First-principles data

HSE06@PBE predicts that the (10-10) surface of Ca2NH (P-3m1) (9.0 Å film) has a valence band maximum below the vacuum level of 3.2 eV.

r2SCAN predicts that the (001) facet of α-NaHg (5.4 Å film) (remark: doubtful: it includes the strain energy of another functional's geometry) has a surface energy of 0.3 J/m^2.